[RPBE] single adatom of Co on Cu(111) with one quarter of its top-layer sites taken by W (remark: not checked against measurements; the adatom is metastable, as it's lower once it enters or rearranges the surface; it may sink or react before it hops; functionals disagree on its spin; the added element's arrangement is assumed): lowest hopping diffusion barrier = 0.290 eV, Ea for exchange with a surface atom = 0.673 eV
[rev-vdW-DF2] a single Hf adatom on bare CoSi2(111), ending in a Si-Co-Si trilayer (remark: the same calculation in r2SCAN+rVV10 missed its lab check on barriers): lowest hopping diffusion barrier = 1.494 eV
[RPBE] a single Ti adatom on Zr(0001) (remark: the same calculation in r2SCAN+rVV10 missed its lab check on barriers; the slab's magnetism may be an artefact): lowest hopping diffusion barrier = 0.003 eV
[r2SCAN+rVV10] isolated copper adatom on the (111) surface of silver subjected to 1.5% tensile biaxial strain (remark: not checked against measurements): lowest hopping diffusion barrier = 0.084 eV
[r2SCAN+rVV10] B/GaN(10-10) (single adatom, bare surface) (remark: this method missed its lab check on barriers; the search for paths was incomplete; the adatom is metastable, as it's lower once it enters or rearranges the surface; it may sink or react before it hops): lowest hopping diffusion barrier = 1.405 eV, adatom migration barrier for hopping in the second most favourable direction = 3.520 eV
[RPBE] Ir/Mo(100) (single adatom) (remark: the same calculation in r2SCAN+rVV10 missed its lab check on barriers; the search for paths was incomplete; a lower site may have been missed; a saddle lies slightly off the traced path; the program warned about an electronic state): lowest hopping diffusion barrier = 1.039 eV, Ea for exchange with a surface atom = 1.029 eV
[r2SCAN+rVV10] Os/Al(111) (single adatom) (remark: this method missed its lab check on barriers; it's partly embedded in the top layer): lowest hopping diffusion barrier = 0.369 eV, Ea for exchange with a surface atom = 0.062 eV
[rev-vdW-DF2] isolated W atom adsorbed on the bare (10-10) facet of wurtzite ZnO (remark: the same calculation in r2SCAN+rVV10 missed its lab check on barriers; a lower site may have been missed; the adatom is metastable, as it's lower once it enters or rearranges the surface; it may sink or react before it hops; assumes that the spin changes freely along the path): lowest hopping diffusion barrier = 0.713 eV, adatom migration barrier for hopping in the second most favourable direction = 2.863 eV
[RPBE] lone Co adatom on two epitaxial Cu monolayers strained to the in-plane lattice of the underlying Rh(111) (remark: not checked against measurements; the added element's arrangement is assumed): lowest hopping diffusion barrier = 0.034 eV, Ea for exchange with a surface atom = 0.717 eV
[rev-vdW-DF2] Sb/InAs(110) (single adatom, bare surface) (remark: the same calculation in r2SCAN+rVV10 missed its lab check on barriers): lowest hopping diffusion barrier = 0.228 eV, adatom migration barrier for hopping in the second most favourable direction = 1.052 eV
[r2SCAN+rVV10] W/Ti(0001) (single adatom) (remark: this method missed its lab check on barriers; functionals disagree on its spin): lowest hopping diffusion barrier = 0.092 eV, Ea for exchange with a surface atom = 1.117 eV
[rev-vdW-DF2] Bi/ZrN(100) (single adatom, bare surface) (remark: the same calculation in r2SCAN+rVV10 missed its lab check on barriers; the program warned about an electronic state): lowest hopping diffusion barrier = 0.809 eV
[r2SCAN+rVV10] a single Hf adatom on monolayer WSe2 (remark: this method missed its lab check on barriers; the adatom is metastable, as it's lower once it enters or rearranges the surface): lowest hopping diffusion barrier = 0.609 eV
[rev-vdW-DF2] adsorbed Mn monomer on clean NiSi(010) (Miller indices referred to the Pnma cell with shortest edge b) (remark: the same calculation in r2SCAN+rVV10 missed its lab check on barriers; the thin slab distorts; the surface is metastable, as it has a lower form): lowest hopping diffusion barrier = 0.912 eV
[RPBE] a single H adatom on bare cubic TaN(100), distorted (remark: the same calculation in r2SCAN+rVV10 missed its lab check on barriers; a soft, vacancy-free slab, unlike the real crystal): lowest hopping diffusion barrier = 0.746 eV, adatom migration barrier for hopping in the second most favourable direction = 0.818 eV
[HSE06//r2SCAN+rVV10] single Ru adatom on a MoSe2 monolayer (remark: the same calculation in r2SCAN+rVV10 missed its lab check on barriers): lowest hopping diffusion barrier = 0.867 eV